Simulation summary

At the PBE+D3(BJ) level, a 2D form of α-SnO (#129) (1 layer thick) shows an E$_{vac}$ − E$_{VBM}$ of 5.40 eV. Experiment gives SnO (P4/nmm) an ionisation energy of 4.65 eV (film, p-type, measured in air, photoelectron spectroscopy in air).